r2SCAN gives WO3 [No. 14] a shear modulus G of 55.9 GPa, a modulus of elasticity in tension of 133 GPa, a Poisson's ratio of 0.19, a calculated density of 7.03 g/cm^3, a bulk modulus under hydrostatic loading of 68.3 GPa and a universal anisotropy index A^U of 0.72. Experiment gives WO3 (triclinic, P-1) a density of 7.16 g/cm³.